Relaxed structures from a DFT study of Mg on Al's site at the Al core of the 30° Shockley partial in AlP (F-43m)

They can include metastable forms and reference structures, such as a clean host or a free molecule. Learned potentials proposed many of the starting structures, and made any amorphous part.

The defect in the dipole's cell (Al287MgP288, charge +1), relaxed in r2SCAN:
576
Lattice="20.7067 -18.9869 0.9243 19.6401 18.9869 -0.847 0 0 15.4947" pbc="T T T"
P 12.065 9.079 -0.357
Al 27.741 9.872 -0.305
P 16.6 5.922 -0.194
P 23.32 5.913 -0.159
Al 18.841 6.704 -0.161
Al 25.546 6.707 -0.21
P 18.815 9.074 -0.182
P 25.518 9.073 -0.223
Al 14.318 9.863 -0.247
Al 21.052 9.859 -0.175
P 14.344 12.24 -0.23
Al 16.594 13.026 -0.158
Al 23.285 13.018 -0.175
P 21.157 2.753 -0.075
Al 23.383 3.544 -0.092
Al 16.668 3.556 -0.126
P 21.054 12.23 -0.148
P 16.659 15.399 -0.081
P 23.308 15.389 -0.106
Al 18.91 16.205 -0.056
Al 14.696 0.403 0.044
Al 21.279 0.385 0.045
P 12.533 -0.444 0.129
P 19.052 -0.401 0.054
P 16.96 -3.555 0.197
Al 19.189 -2.769 0.167
Al 25.925 -2.777 0.242
Al 12.556 -2.818 0.273
P 28.288 -6.718 0.382
Al 10.359 -6.077 0.447
P 30.544 -3.489 0.385
Al 30.532 -5.885 0.472
P 10.396 -3.752 0.452
P 8.1 -6.76 0.569
Al 5.882 -2.794 0.679
Al 32.817 -2.727 0.766
P 5.934 -0.411 0.811
Al 3.777 0.428 0.912
P 39.808 -0.406 1.007
P 32.962 -0.347 1.065
Al 37.592 0.399 1.059
P 4.09 2.783 1.154
Al 6.365 3.551 1.223
P 6.42 5.923 1.326
Al 33.311 3.618 1.389
P 33.35 5.979 1.442
Al 8.681 6.682 1.504
P 9.254 -0.592 1.611
P 11.03 2.714 1.61
P 31.076 2.932 1.566
Al 28.87 6.786 1.621
P 28.864 9.138 1.626
Al 10.941 9.892 1.559
Al 13.27 3.546 1.726
P 13.215 5.917 1.653
P 26.668 5.931 1.723
Al 15.464 6.704 1.729
P 15.448 9.077 1.7
Al 24.401 9.858 1.722
P 24.396 12.226 1.747
P 17.797 2.76 1.834
Al 26.724 3.558 1.786
P 19.966 5.915 1.785
Al 22.2 6.701 1.777
P 22.17 9.071 1.759
Al 17.693 9.862 1.753
P 17.709 12.236 1.78
Al 19.95 13.027 1.798
P 28.985 -0.422 1.908
P 24.506 2.757 1.853
Al 20.032 3.546 1.851
P 20.003 15.4 1.874
Al 22.24 16.205 1.856
P 15.724 -0.397 2.035
P 22.4 -0.411 2
Al 11.359 0.385 1.983
Al 17.946 0.395 1.993
Al 24.612 0.389 1.993
P 18.092 -16.214 2.106
Al 20.328 -15.415 2.076
P 20.32 -3.563 2.113
Al 15.852 -2.766 2.137
Al 22.552 -2.778 2.123
P 20.392 -13.043 2.16
Al 22.633 -12.256 2.172
Al 15.938 -12.233 2.214
P 15.94 -9.866 2.245
P 22.653 -9.883 2.203
Al 18.173 -9.084 2.203
Al 24.898 -9.1 2.248
P 18.148 -6.715 2.19
P 24.887 -6.727 2.224
Al 20.382 -5.932 2.176
P 13.634 -3.568 2.232
P 27.085 -3.566 2.211
Al 31.044 0.655 2.164
Al 13.675 -5.939 2.269
Al 27.131 -5.938 2.294
Al 9.224 -2.897 2.303
Al 29.322 -2.742 2.252
P 29.408 -9.915 2.388
Al 11.467 -9.1 2.377
P 11.454 -6.74 2.409
P 31.666 -6.702 2.434
Al 6.981 -5.979 2.518
Al 33.924 -5.936 2.616
P 6.998 -3.614 2.567
Al 7.244 0.396 2.621
P 33.976 -3.556 2.685
Al 36.25 -2.78 2.781
P 2.753 -0.406 2.859
Al 0.544 0.405 2.904
P 36.449 -0.409 2.961
Al 34.23 0.382 3.019
P 7.545 2.717 3.144
P 34.39 2.764 3.29
Al 32.24 6.752 3.401
Al 9.826 3.461 3.483
P 9.819 5.855 3.468
P 29.994 6.034 3.537
P 12.066 9.078 3.517
Al 30.029 3.687 3.551
Al 12.064 6.69 3.568
Al 14.316 9.866 3.624
Al 27.746 9.894 3.575
P 14.338 12.246 3.638
P 14.406 2.754 3.702
P 27.856 2.762 3.715
P 16.594 5.914 3.68
P 23.324 5.919 3.716
Al 18.837 6.702 3.713
Al 25.55 6.715 3.662
P 18.816 9.074 3.692
P 25.524 9.084 3.651
Al 21.054 9.863 3.698
P 21.066 12.237 3.726
Al 16.589 13.027 3.715
Al 23.3 13.03 3.698
P 21.164 2.757 3.799
Al 16.655 3.544 3.752
Al 23.388 3.55 3.78
P 16.645 15.402 3.792
P 23.357 15.408 3.766
Al 18.895 16.203 3.818
P 19.084 -0.404 3.93
P 25.747 -0.408 3.944
Al 14.539 0.394 3.938
Al 21.299 0.39 3.926
Al 27.965 0.379 3.883
P 21.436 -16.209 4.006
Al 23.683 -15.412 4.021
Al 19.202 -2.771 4.043
P 12.279 -0.408 4.049
Al 16.977 -15.417 4.054
P 17.04 -13.042 4.135
P 23.753 -13.041 4.111
Al 19.275 -12.249 4.103
P 19.289 -9.876 4.136
Al 21.528 -9.09 4.136
P 21.51 -6.719 4.12
Al 17.032 -5.931 4.129
Al 23.752 -5.937 4.147
P 16.978 -3.562 4.07
P 23.696 -3.566 4.079
Al 25.934 -2.772 4.117
Al 26.003 -12.257 4.178
P 26.034 -9.88 4.197
Al 14.827 -9.087 4.193
P 14.806 -6.722 4.189
P 30.57 -3.463 4.245
Al 12.491 -2.773 4.152
P 12.602 -9.881 4.279
Al 28.285 -9.093 4.301
P 28.297 -6.703 4.252
Al 10.305 -5.914 4.33
Al 30.542 -5.869 4.338
P 10.256 -3.508 4.341
P 8.092 -6.729 4.448
Al 5.957 -2.791 4.547
Al 32.866 -2.758 4.63
P 6.228 -0.415 4.638
Al 3.963 0.396 4.759
Al 31.136 0.649 4.771
P 39.754 -0.407 4.884
Al 37.546 0.403 4.929
P 33.207 -0.427 5.002
P 4.121 2.765 5.018
Al 6.384 3.542 5.079
P 6.429 5.918 5.188
Al 33.346 3.636 5.256
P 33.364 5.992 5.32
Al 8.685 6.685 5.37
Al 10.941 9.896 5.43
P 10.985 2.685 5.51
P 31.14 2.905 5.466
P 13.203 5.9 5.53
Al 28.879 6.77 5.487
P 28.868 9.125 5.495
Al 13.246 3.522 5.61
Al 26.726 3.56 5.636
P 26.671 5.931 5.592
Al 15.455 6.696 5.602
Al 22.198 6.703 5.649
P 15.444 9.072 5.571
P 22.167 9.071 5.633
Al 17.69 9.86 5.625
Al 24.398 9.855 5.595
P 17.708 12.235 5.649
P 24.39 12.222 5.626
P 17.8 2.761 5.705
P 24.511 2.757 5.723
Al 20.033 3.548 5.721
P 19.965 5.916 5.657
Al 19.95 13.027 5.667
P 20.006 15.402 5.737
Al 22.243 16.21 5.715
P 15.737 -0.404 5.846
P 29.212 -0.347 5.827
Al 17.952 0.395 5.837
Al 20.321 -15.41 5.948
P 22.421 -0.407 5.881
Al 24.64 0.39 5.864
P 18.083 -16.212 5.975
P 20.39 -13.039 6.032
Al 22.631 -12.245 6.045
P 20.327 -3.558 5.993
Al 15.851 -2.772 5.993
Al 22.561 -2.774 6
Al 15.951 -12.225 6.087
P 15.945 -9.86 6.124
P 22.657 -9.872 6.075
Al 18.178 -9.079 6.079
Al 24.903 -9.089 6.123
P 18.152 -6.71 6.069
P 24.901 -6.712 6.097
Al 13.678 -5.947 6.124
Al 20.387 -5.928 6.053
P 13.634 -3.578 6.063
P 27.123 -3.539 6.079
Al 29.366 -2.705 6.117
Al 11.237 0.375 6.067
Al 11.468 -9.109 6.214
P 11.456 -6.75 6.212
Al 27.148 -5.919 6.166
P 29.41 -9.912 6.258
P 31.666 -6.698 6.305
Al 6.974 -5.985 6.407
Al 9.195 -2.891 6.404
Al 33.928 -5.95 6.498
P 6.974 -3.626 6.481
P 33.984 -3.573 6.574
Al 36.254 -2.782 6.666
P 2.775 -0.398 6.661
Al 0.558 0.407 6.732
Al 7.12 0.418 6.711
P 36.473 -0.411 6.875
Al 34.284 0.431 6.921
P 7.505 2.754 7.04
P 9.207 -0.583 7.083
P 34.417 2.793 7.17
P 9.811 5.869 7.342
Al 32.241 6.771 7.272
Al 9.802 3.48 7.37
Al 30.013 3.654 7.394
P 30.007 6.006 7.406
Al 12.06 6.694 7.441
P 12.065 9.081 7.389
Al 27.739 9.873 7.444
Al 25.545 6.706 7.532
P 25.517 9.073 7.523
Al 14.319 9.861 7.499
P 14.345 12.238 7.516
P 14.429 2.758 7.572
P 27.839 2.788 7.589
Al 23.383 3.548 7.649
Al 16.666 3.558 7.621
P 16.598 5.924 7.553
P 23.319 5.916 7.587
Al 18.839 6.706 7.586
P 18.813 9.076 7.566
Al 21.05 9.861 7.572
P 21.052 12.232 7.6
Al 16.595 13.026 7.59
Al 23.283 13.019 7.573
P 23.306 15.39 7.642
Al 28.013 0.429 7.718
P 21.158 2.755 7.67
P 16.661 15.401 7.669
Al 18.913 16.206 7.693
P 19.055 -0.399 7.803
P 25.805 -0.4 7.806
Al 14.692 0.404 7.792
Al 21.282 0.387 7.794
P 21.441 -16.209 7.87
Al 17.006 -15.404 7.935
Al 23.69 -15.413 7.881
P 16.961 -3.554 7.944
Al 19.19 -2.767 7.915
P 12.531 -0.444 7.877
P 17.05 -13.032 8.011
P 23.756 -13.042 7.975
Al 26.008 -12.266 8.044
Al 19.284 -12.243 7.979
P 19.296 -9.871 8.01
Al 21.535 -9.085 8.011
P 21.52 -6.713 7.994
Al 17.023 -5.924 8.003
Al 23.762 -5.929 8.021
P 23.715 -3.557 7.951
Al 12.555 -2.818 8.02
Al 25.958 -2.769 7.986
P 26.036 -9.885 8.068
Al 14.819 -9.079 8.068
P 14.791 -6.711 8.065
P 28.295 -6.705 8.127
P 30.56 -3.477 8.124
P 12.584 -9.853 8.153
Al 28.285 -9.097 8.173
Al 10.358 -6.077 8.194
Al 30.541 -5.883 8.215
P 10.395 -3.752 8.199
P 8.099 -6.759 8.318
Al 5.881 -2.791 8.427
Al 32.843 -2.786 8.502
P 5.933 -0.409 8.559
Al 3.776 0.429 8.66
P 33.107 -0.406 8.816
P 39.822 -0.406 8.755
Al 37.613 0.406 8.805
P 4.088 2.784 8.9
Al 6.364 3.552 8.969
Al 33.373 3.641 9.136
P 6.42 5.923 9.072
P 33.359 5.993 9.19
Al 8.681 6.683 9.25
Al 31.12 0.645 9.273
P 31.129 2.934 9.348
Al 10.94 9.891 9.306
P 9.253 -0.592 9.359
P 11.03 2.715 9.357
P 13.214 5.918 9.4
Al 28.88 6.769 9.353
P 15.447 9.078 9.45
P 28.868 9.124 9.365
Al 13.269 3.547 9.474
Al 26.714 3.567 9.526
P 19.964 5.917 9.531
P 26.67 5.934 9.465
Al 15.462 6.706 9.478
Al 22.197 6.704 9.523
P 22.168 9.073 9.506
Al 17.692 9.863 9.501
Al 24.399 9.859 9.468
P 17.707 12.236 9.529
P 24.395 12.227 9.493
Al 19.948 13.027 9.547
P 17.795 2.761 9.58
P 24.505 2.757 9.591
Al 20.03 3.548 9.595
P 20.002 15.401 9.624
Al 22.239 16.205 9.605
P 22.428 -0.407 9.734
P 29.121 -0.387 9.742
Al 11.358 0.385 9.731
Al 17.942 0.396 9.738
Al 24.648 0.391 9.719
Al 20.337 -15.41 9.824
P 15.72 -0.398 9.781
P 18.101 -16.207 9.856
P 20.397 -13.038 9.906
Al 22.638 -12.25 9.919
P 22.659 -9.876 9.949
Al 18.177 -9.079 9.949
P 18.152 -6.711 9.936
Al 20.387 -5.927 9.922
P 20.329 -3.558 9.857
Al 15.85 -2.766 9.883
Al 22.563 -2.774 9.867
Al 15.952 -12.225 9.962
P 15.944 -9.861 9.992
Al 24.904 -9.092 9.995
P 24.9 -6.715 9.971
Al 13.675 -5.94 10.015
Al 27.146 -5.926 10.044
P 13.633 -3.57 9.978
P 27.118 -3.544 9.962
Al 29.374 -2.761 10.025
P 29.408 -9.914 10.134
Al 11.468 -9.103 10.122
Al 9.224 -2.897 10.05
P 11.454 -6.743 10.155
P 31.664 -6.702 10.183
Al 6.979 -5.977 10.264
P 6.997 -3.612 10.314
Al 33.927 -5.951 10.367
P 33.98 -3.575 10.44
Al 7.243 0.396 10.369
Al 36.249 -2.782 10.531
P 2.753 -0.406 10.609
P 36.463 -0.406 10.702
Al 0.546 0.406 10.656
Al 34.274 0.434 10.793
P 7.544 2.717 10.891
P 34.407 2.8 11.057
Al 9.826 3.461 11.23
P 9.819 5.855 11.214
Al 32.245 6.752 11.156
Al 29.989 3.67 11.328
P 29.999 6.017 11.271
Al 12.063 6.69 11.316
P 12.065 9.077 11.264
Al 27.747 9.891 11.313
P 14.406 2.754 11.449
P 16.594 5.914 11.428
Al 25.548 6.718 11.406
P 18.815 9.074 11.44
P 25.523 9.085 11.395
Al 14.315 9.866 11.376
Al 21.054 9.863 11.447
P 14.335 12.246 11.395
Al 23.3 13.03 11.446
P 21.16 2.757 11.54
P 27.822 2.78 11.466
Al 16.655 3.544 11.499
Al 23.382 3.551 11.521
P 23.323 5.92 11.458
Al 18.836 6.702 11.461
P 21.065 12.237 11.473
Al 16.586 13.027 11.464
P 16.641 15.403 11.544
P 23.357 15.407 11.514
Al 18.892 16.203 11.569
P 19.084 -0.404 11.667
P 25.761 -0.407 11.674
Al 14.538 0.394 11.685
Al 21.299 0.389 11.656
Al 27.966 0.421 11.679
P 21.436 -16.209 11.756
Al 16.998 -15.403 11.809
Al 23.684 -15.413 11.77
P 16.978 -3.562 11.815
P 23.701 -3.564 11.823
Al 19.202 -2.771 11.786
P 12.278 -0.408 11.796
P 17.048 -13.031 11.886
P 23.752 -13.042 11.859
Al 26.002 -12.259 11.925
Al 19.282 -12.243 11.851
P 19.292 -9.872 11.883
P 26.033 -9.883 11.944
Al 14.828 -9.087 11.941
Al 21.53 -9.088 11.883
P 14.805 -6.722 11.935
P 21.512 -6.716 11.866
Al 17.032 -5.93 11.875
Al 23.753 -5.936 11.894
Al 12.491 -2.774 11.899
Al 25.94 -2.774 11.869
P 12.601 -9.882 12.026
Al 28.284 -9.098 12.048
P 28.293 -6.71 12.003
P 30.569 -3.479 12.023
Al 10.305 -5.915 12.076
Al 30.539 -5.881 12.095
P 10.257 -3.509 12.087
P 8.093 -6.732 12.19
Al 5.957 -2.79 12.296
Al 32.871 -2.76 12.383
P 6.228 -0.414 12.386
Al 3.963 0.395 12.509
P 39.749 -0.407 12.635
P 33.191 -0.434 12.663
Al 37.539 0.401 12.685
P 4.121 2.764 12.767
Al 6.384 3.54 12.827
P 6.428 5.916 12.935
Al 33.332 3.658 13.03
P 33.372 6.011 13.076
Al 8.684 6.682 13.117
P 31.115 2.999 13.227
Al 28.877 6.771 13.228
P 28.866 9.127 13.233
Al 10.94 9.891 13.179
P 10.986 2.685 13.257
P 13.203 5.899 13.278
P 26.666 5.939 13.337
P 15.444 9.071 13.321
Al 24.4 9.854 13.342
Al 13.246 3.522 13.358
Al 26.702 3.571 13.404
P 19.967 5.915 13.404
Al 15.455 6.696 13.35
Al 22.2 6.7 13.396
P 22.169 9.069 13.38
Al 17.69 9.86 13.373
P 17.708 12.234 13.397
P 24.391 12.221 13.372
Al 19.95 13.027 13.416
P 17.802 2.759 13.451
P 24.494 2.756 13.465
Al 20.035 3.546 13.468
P 20.005 15.401 13.486
Al 22.243 16.209 13.463
P 15.739 -0.405 13.592
P 22.4 -0.411 13.611
P 28.997 -0.448 13.628
Al 17.955 0.394 13.58
Al 24.613 0.387 13.593
Mg 31.171 0.594 13.554
P 18.083 -16.214 13.731
Al 20.32 -15.414 13.7
P 20.322 -3.56 13.737
Al 15.851 -2.772 13.74
Al 22.554 -2.777 13.743
P 20.387 -13.043 13.781
Al 22.627 -12.252 13.794
Al 15.956 -12.215 13.84
P 22.649 -9.882 13.823
Al 18.179 -9.076 13.827
P 18.15 -6.709 13.816
P 24.881 -6.734 13.845
Al 20.384 -5.929 13.799
P 13.635 -3.578 13.81
P 27.078 -3.587 13.835
Al 11.238 0.375 13.815
P 15.947 -9.852 13.873
Al 24.894 -9.104 13.871
Al 27.124 -5.952 13.919
Al 13.679 -5.946 13.872
Al 29.312 -2.764 13.893
P 29.408 -9.916 14.006
Al 11.467 -9.108 13.962
P 11.456 -6.749 13.959
P 31.662 -6.705 14.059
Al 6.976 -5.988 14.151
P 6.976 -3.628 14.228
Al 9.196 -2.892 14.151
Al 33.92 -5.941 14.254
P 33.966 -3.565 14.341
Al 36.238 -2.786 14.416
P 2.771 -0.399 14.41
Al 0.553 0.404 14.483
Al 7.121 0.418 14.458
P 36.445 -0.414 14.624
Al 34.241 0.399 14.666
P 9.208 -0.583 14.831
P 7.506 2.753 14.788
P 34.397 2.775 14.923
Al 32.23 6.774 15.028
Al 9.803 3.48 15.118
P 9.811 5.868 15.091
Al 29.982 3.701 15.154
P 29.984 6.048 15.165
Al 12.061 6.693 15.19
P 14.431 2.758 15.319
P 27.815 2.779 15.33
Al 27.88 0.401 15.482
P 21.44 -16.212 15.621
Al 23.689 -15.417 15.63
P 25.689 -0.415 15.557
Al 16.983 -15.413 15.685
P 23.753 -13.046 15.724
Al 19.277 -12.25 15.728
P 21.508 -6.723 15.742
P 23.689 -3.572 15.699
P 17.043 -13.04 15.761
Al 26.006 -12.271 15.793
P 19.29 -9.878 15.758
P 26.032 -9.892 15.816
Al 14.817 -9.077 15.817
Al 21.527 -9.093 15.759
P 14.79 -6.709 15.813
Al 17.022 -5.925 15.751
Al 23.747 -5.942 15.769
P 12.582 -9.848 15.904
Al 28.282 -9.104 15.922
